Simulation summary

Task: estimate the HSE06 on r2SCAN geometries result for an H on metal at an O vacancy holding one H (charge -1; with two electrons trapped on metals) in amorphous In-Ga oxide (In:Ga = 1:1) (remark: such values missed their lab check, which had only other elements; a learned potential made the glass; some sites may ionize in a larger cell; most sites are probably less stable than at charge +1).
Answer: magnitude of the ²H NQCC C_Q, 10-site average 0.073 MHz, ²H C_Q magnitude (min. of 10 sites) 0.050 MHz, magnitude of the ²H NQCC C_Q, highest of 10 sites 0.096 MHz and standard deviation (1σ) of the magnitude of the ²H quadrupolar coupling constant C_Q over 10 sites 0.015 MHz

Task: estimate the HSE06 ΔSCF on r2SCAN+rVV10 geometries result for a C atom (in C3H7Cl3MoO; bonded to H, O and 2 C) of the adsorbed product of the step O-MoCl4* + iPrOH → O-MoCl3(OiPr)* + HCl (earlier: MoCl5 binds at O-H and loses Cl as HCl) on α-cristobalite SiO₂ (101) with silanol number α_OH = 4.9 nm⁻² (single silanols) (coverage = 0.61/nm2) (remark: not checked against measurements; the product may have lower forms).
Answer: core-level C 1s binding-energy shift (relative to C bonded to H, O and 2 C in gaseous iPrOH) 0.15 eV

Q: What does HISS give for Re on Si's site in diamond cubic Si in Fd-3m (net spin 2 μB at charge +1 and 1 μB at charge 0) (remark: such barriers missed their lab check, and real ones can be far lower)?
A: The classical activation energy for hole capture at charge 0, from the CC diagram is 0.13 eV and the Marcus hole-capture barrier, q = 0 is 0.11 eV.

Task: estimate the rev-vdW-DF2 result for MoO(OH)* on the Si-terminated hexagonal MoSi₂(101̄1) surface (remark: this method missed its lab check).
Answer: formation energy relative to Mo(s), H₂O(g) and H₂(g) -1.81 eV

Q: What does RPBE on rescaled r2SCAN geometries give for F trapped at a vacancy in Pt in Fm-3m (F next to 12 Pt, including the vacancy's formation, F taken from F2 gas) (remark: not checked against measurements; run without spin, though r2SCAN would give the crystal moments)?
A: The E_sol (no ZPE) is 0.67 eV and the dissolution energy with r2SCAN zero-point correction is 0.66 eV.

Task: estimate the r²SCAN result for the 11 non-hydroxyl O atoms (those within 4 Å of the defect) at interstitial H (charge -1; as a hydroxyl; nearest metals Ga at 2.4 Å, In at 2.8 Å, In at 2.9 Å, In at 3.1 Å and Ga at 3.1 Å) in amorphous In-Ga-Zn oxide (In:Ga:Zn = 3:2:1) (remark: not checked against measurements; a learned potential made the glass; metals trap two of the electrons, and in HSE06 such forms are almost never as stable as charge +1; includes a lasting rearrangement of the glass; without the cell's charged background, about 0.2 eV higher per unit of positive charge).
Answer: average O 1s XPS binding-energy shift (initial-state approximation, referenced to the same atoms without the defect) -0.16 eV

Task: estimate the LAK + defect scattering theory result for Si_{Os} in cubic OsSi (osmium monosilicide) in Pm3̄m (remark: not checked against measurements; spin-orbit coupling would change it).
Answer: Δρ_0/c in the dilute limit 11.3 μΩ cm per at.%

Task: estimate the HSE06 on r2SCAN geometries result for Sn-substituted InGaZnO₄ (R3m, 25% of the Zn sublattice, 3.1×10²¹ cm⁻³) (crystalline, separate Ga and Zn layers, periodic dopants (q = 0), undoped r2SCAN cell, w/o SOC) (remark: not checked against measurements; the valence band edge is ill-defined).
Answer: mean energy of the Sn p level in the conduction band (above the valence band edge) 6.85 eV, bottom of the Sn p level in the conduction band (above the valence band edge) 6.59 eV, top of the Sn p level in the conduction band (above the valence band edge) 6.95 eV, filling of the Sn p level in the conduction band 0.0 % and share on Sn of the Sn p level in the conduction band 35 %

Q: What does ωB97X-D3(BJ) give for gaseous In(iPr)3⁻ (doublet, anion of: triisopropylindium)?
A: The zero-point energy is 7.522 eV.

Q: What does optB88-vdW//rev-vdW-DF2 give for atomic B adsorbed on Al-terminated θ-CuAl2(001) (remark: the same calculation in rev-vdW-DF2 missed its lab check)?
A: The ΔE_form (ref. BH₃(g) and H₂(g)) is -0.33 eV.

Q: What does r2SCAN+rVV10 give for the reaction GeH4(g) + H* → GeH3* + H2(g) (exchange with a surface group; the molecule's Ge atom gives one of its own H atoms to the leaving group, and takes the surface's) at a surface Ge atom on (110) face of germanium capped with hydrogen atoms (surface supercell of 1.36 nm²) (remark: not checked against measurements)?
A: The adsorption energy of the reactant before it reacts (negative values mean binding) is -0.14 eV, the reaction energy with both reactants and products at infinite separation is -0.37 eV, the reaction energy from separated reactants to adsorbed products, before desorption is -0.41 eV and the desorption energy of the gas-phase product is 0.03 eV.

Q: What does transition-state theory on HSE06-D3(BJ)//r2SCAN+rVV10 give for tricarbonyl(trimethylenemethane)ruthenium adsorbed on a full inhibitor layer of aniline (bound by aniline + OH* → C6H6N* + H2O; 4.2 per nm²), less one molecule per cell, on amorphous HfO₂ surface with an OH density of 6.7 nm⁻² (A = 1.19 nm², P = 10 Pa) (remark: not checked against measurements; one patch of a glass that a learned potential made; with estimated vibrations)?
A: The log10 of the equilibrium fractional coverage by the intact molecule at 250 °C, ignoring reactions is -9.3.